Computed values

Sr₄Mg₃, film, in (110) orientation,, about 9 Å thick, with Zn for the outermost Mg; SG4; vacuum work function: 2.49 eV